Formula, Symmetry, System, Functional, Result, expt.
MoSn₂S₂Se₄, "P3m1, no. 156", at 6 GPa, r²SCAN, reflectivity at 589 nm 30.41 %; index of refraction n for 589 nm light 3.295; extinction coefficient k at 589 nm 0.702; index of refraction n for 193 nm light 2.117; extinction coefficient k at 193 nm 2.409, -
LuInSc₂Tl₄Se₈, "C2/m, no. 12", at 0.5 GPa, PBEsol, reflectivity at 589 nm 39.15 %; index of refraction n for 589 nm light 4.240; extinction coefficient k at 589 nm 0.642; index of refraction n for 193 nm light 1.029; extinction coefficient k at 193 nm 2.030, -
diaboleite (H₄Pb₂CuO₄Cl₂), -, -, r²SCAN, reflectivity at 589 nm 12.07 %; index of refraction n for 589 nm light 2.065; extinction coefficient k at 589 nm 0.002; index of refraction n for 193 nm light 2.206; extinction coefficient k at 193 nm 1.263, "refractive index 1.98 (diaboleite, single crystal)"
PbGe₂Si₅, "Pmm2, no. 25", at 6 GPa, r2SCAN+rVV10, reflectivity at 589 nm 41.62 %; index of refraction n for 589 nm light 4.596; index of refraction n for 193 nm light 1.006; extinction coefficient k at 193 nm 2.801, -